DFT results

second intermediate on the aqueous F⁻ pathway for breaking the Ge-O bond of the Ge(OH)-OGeOH cluster representing GeO, 3 further explicit waters, etchant at 1 mol/L, associative path; at this point: adduct; ωB97M-V/SMD//B3LYP-D4; Wiberg bond order between the central Ge and the leaving O 0.71; IAO charge on the central Ge atom 0.78 e; IAO partial charge of the leaving oxygen atom -0.93 e
transition state in the aqueous cleavage of the Ge-O bond of Ge(GeH3)2(OH)-OGeH3 (a cluster model of germanium's native oxide) by HF with H3O⁺, 3 further explicit waters, etchant at 1 mol/L, its parts already together, direct path with no adduct; at this point: Ge-F forms, Ge-O breaks and 3 H transfers; ωB97M-V/SMD//B3LYP-D4; Wiberg bond order between the central Ge and the leaving O 0.43; IAO charge on the central Ge atom 0.87 e; IAO partial charge of the leaving oxygen atom -0.77 e; Wiberg index of the developing Ge···F bond 0.18
first transition state in the aqueous cleavage of the Ge-O bond of Ge(GeH3)(OH)2-OGeH3 (a cluster model of germanium's native oxide) by HF, 3 further explicit waters, etchant at 1 mol/L, associative path; at this point: Ge-F forms; ωB97M-V/SMD//B3LYP-D4; Wiberg bond order between the central Ge and the leaving O 0.76; IAO charge on the central Ge atom 1.33 e; IAO partial charge of the leaving oxygen atom -0.95 e; Wiberg index of the developing Ge···F bond 0.15
Ge(OH)₃-OGe(OH)₃ cluster model of GeO₂ in the second intermediate state of germanium–oxygen bond scission by HF₂⁻ in water, 4 further explicit waters, etchant at 1 mol/L, associative path; at this point: adduct; ωB97M-V/SMD//B3LYP-D4; Wiberg bond order between the central Ge and the leaving O 0.41; IAO charge on the central Ge atom 1.77 e; IAO partial charge of the leaving oxygen atom -0.82 e; WBI(Ge–F, new bond) 0.50